Computed values

RePt in P4/mmm | DFT (r2SCAN) | ΔEf: 0.03 eV atom⁻¹